Sr2AgGa3Ge4 (P-4m2), neutral Ga interstitial, 30-atom cell; r2SCAN; largest host-atom relaxation distance 2.426 angstrom
trilithium arsenide (Li3As) (P63/mmc, #194); HSE06; computed widest band gap in the vicinity of the Fermi level 1.194 eV; computed HOMO-LUMO energy gap ΔEHL 1.194 eV
scandium triiodide (ScI3), substitutional Y on the Sc site (YSc) in a sheet, 1 out of 8; PET-OMat-S (machine-learned potential); substitution energy -0.69 eV
CrRuFeGe (R3m), neutral Ge vacancy, 32-atom cell; PBEsol (remark: doubtful); net spin magnetisation per cell 0.171 μB; maximum local spin moment 2.004 μB
Pd4Yb3 (R-3, #148), neutral Pd monovacancy (VPd) (site 1 of 3), periodic cell with 28 atoms; r2SCAN+D3(BJ)-ATM; average DOS within approximately ±0.4 eV of the Fermi level 7.167 states/eV per atom
CoI3 (R-3), sheet, 1 layer; rVV10; ionization energy 5.56 eV
AlCuCa (I4/mmm, #139); PBEsol (remark: without LO-TO splitting); ω_max(Γ) 344 cm⁻¹
CaNi4Sn2 (I4/mcm), (101) surface, 10.9 Å film; r2SCAN+rVV10+SOC (remark: doubtful: it includes the strain energy of another functional's geometry); surface energy σ 1.58 J/m2
L12 Ru3Nb, substitutional Au on the Ru site (AuRu), 1 out of 24; SG4; average DOS within approximately ±0.4 eV of the Fermi level 1.044 states/eV per atom
Al5Co (10-10) surface (P-3m1, #164), film thickness 4.9 Å; LDA+SOC (remark: doubtful: it includes the strain energy of another functional's geometry); surface energy σ 1.24 J/m2
Fe3W (111) surface (Pm-3m, #221), film thickness 6.2 Å; r2SCAN (remark: doubtful); E_vac − EF 5.08 eV
CoIrLaSi2 (I-4m2, #119), neutral Si antisite on the Co site (SiCo), relative to the pure elements, supercell of 25 atoms; optB86b-vdW (remark: doubtful: it includes the strain energy of another functional's geometry); ΔEf 1.33 eV
Cs2ZnCl3F2 (Amm2); r2SCAN; mean nearest-neighbor distance dNN(Cl) 2.383 angstrom
trizinc divanadate (Zn3V2O8) (Cmce, #64), substitutional Te on the Zn site (Te_Zn) (site 1 of 2), 1 out of 6; N12; substitution energy 3.89 eV
HfTaS2Te2 (P3m1), neutral Hf vacancy, 24-atom cell; r2SCAN+D3(BJ) (remark: doubtful: the result may have an error that comes from the set-up or the analysis); mean radial shift ⟨Δr⟩ of the defect's first neighbours (negative if inward) -0.029 angstrom
beta-YDS (C2/m, #12), substitutional Ca on the Y site (CaY), 1 out of 6; r2SCAN+D3(BJ)-ATM; net spin magnetisation per cell 1 μB; maximum local spin moment 0.248 μB
AgAu2Pd4 (P1, #1), neutral Ag monovacancy (VAg) (next to 2 Ag, 2 Au and 8 Pd), relative to the pure elements, supercell of 28 atoms; PBEsol; ΔEf 1.58 eV
La3Bi2Te (P-3m1), (11-20) surface, 6.9 Å film; HSE06; average DOS within approximately ±0.2 eV of the Fermi level 0.403 states/eV per atom
Rb2SiF6 (Fm-3m), (110) surface, 5.9 Å film; PBEsol; surface energy σ 0.17 J/m2
WNi8 (I4/mmm), (001) surface, 5.3 Å film; r2SCAN; mean nearest-neighbour distance 2.447 angstrom; slab thickness between the outermost nuclei 3.483 angstrom; minimum nearest-neighbour distance 2.432 angstrom
ZnCd4S5 (100) surface (Imm2, #44), film thickness 4.0 Å; HSE06; ionization energy 6.64 eV
CuZr2As4 (P-4m2, #115), neutral Zr monovacancy (VZr), periodic cell with 28 atoms; PBEsol; average DOS within approximately ±0.4 eV of the Fermi level 0.322 states/eV per atom
ZrHfN (P2/m, #10); r2SCAN; transverse wave speed cT in a polycrystalline solid 2.975 km/s; Debye temperature derived from elastic moduli 392.3 K
Pd2La3Si2N3 (100) surface (I4/mmm, #139), film thickness 5.8 Å; r2SCAN; mean nearest-neighbour distance 2.131 angstrom; slab thickness between the outermost nuclei 4.302 angstrom; minimum nearest-neighbour distance 1.711 angstrom
Ga3Zn4Sr2Ge (C222, #21); r2SCAN+SOC; average DOS within approximately ±0.4 eV of the Fermi level 0.336 states/eV per atom
W2Ta (001) surface (C2/m, #12), film thickness 6.1 Å; EAM (force field); surface energy σ 2.67 J/m2
Co4HfY (F-43m, #216); PBEsol+DMFT; largest long-lived d-shell local moment in the paramagnetic state 0.321 μB; maximum equal-time d-shell moment 1.498 μB
Cd2Cu2Ba2S5 (C2/m, #12); r2SCAN+SOC (remark: doubtful: it includes the strain energy of another functional's geometry); E_f -1.26 eV atom⁻¹
TcUC2 (Pnma, #62); rVV10+SOC; average DOS within approximately ±0.4 eV of the Fermi level 1.168 states/eV per atom
Zr4Sr3BaO12 (Pm, #6), substitutional La on the Zr site (LaZr) (site 1 of 2), 1 out of 8; PBEsol (remark: doubtful); net spin magnetisation per cell 0.302 μB; maximum local spin moment 0.127 μB
Pt2RhRu5 (11-20) surface (P3m1, #156), film thickness 6.8 Å; MS0; average DOS within approximately ±0.2 eV of the Fermi level 1.266 states/eV per atom
SnSiO4 (Cmmm), (010) surface, 6.4 Å film; HSE06@PBE; electron affinity (EA) 5.37 eV